Crystal & Symmetry & Method & Result \\
\hline
tetragonal barium bismuth oxide (Ba2BiO) & I4/mcm, tetragonal & DFT-PBE & formation enthalpy -1.79 eV atom⁻¹ \\
monoclinic P2SeS2 & Cm, monoclinic & r2SCAN+rVV10 & crystallographic density Dx 2.62 g/cm3; energy relative to competing phases 68 meV atom⁻¹; E_coh 3.29 eV atom⁻¹ \\